First-principles data

IrLa<sub>8</sub>Pt<sub>2</sub>Ru (P2/m), neutral Ru self-interstitial, simulation box of 24 atoms
functional: HSE
density of states within about 0.4 eV of the Fermi level: 0.700 states/eV per atom

Zr4NbAu3 (P4/mmm), W substituting for Nb, 1 in 4
functional: GGA-PBEsol
density of states within about 0.4 eV of the Fermi level: 1.066 states/eV per atom